RPBE gives the point defect Ni_{Al} in cubic IrAl (Pm-3m, #221) (remark: it's magnetic in only some functionals) a local magnetic moment of the Ni defect atom along the cell's of 0.00 μB.
DFT (PBEsol) gives the point defect Ni_{Si} in tetragonal molybdenum disilicide (I4/mmm, #139) (remark: it's magnetic in only some functionals) a local magnetic moment of the Ni defect atom along the cell's of 0.00 μB.